DFT results

Compound, Space group, System, Functional, Result
RbMgCuTe2, I-4m2, "+3% uniaxial strain along [110], other dimensions held", DD-RSH-CAM, calculated energy band gap 3.0 eV
Fe2Pd7, Fmmm, spins ferromagnetic, BEEF-vdW, electronic density of states near the Fermi level (within about 0.4 eV) 0.834 states/eV per atom; DOS spin polarization near E_F -45.89 %; largest single-site spin moment (m_max) 3.161 μ_B